Computed values

Q: What does r²SCANh give for Cu12O16OsP3 (space group Cm)?
A: The formation energy is -1.11 eV/atom.

Task: estimate the DFT (r2SCAN) result for C36 MgNi2 (space group P6_3/mmc).
Answer: formation energy -0.17 eV/atom
Experiment gives it a formation enthalpy of -13.5 kcal/mol (298 K).

Q: What does r²SCAN+rVV10 give for PtS (space group R-3m)?
A: The formation energy is -0.31 eV/atom.
Experimentally, PtS (cooperite, P42/mmc) has a formation enthalpy of -81.6 kJ/mol.

Task: estimate the r²SCAN+rVV10 result for BaGe7P12 (space group R-3).
Answer: formation energy 0.00 eV/atom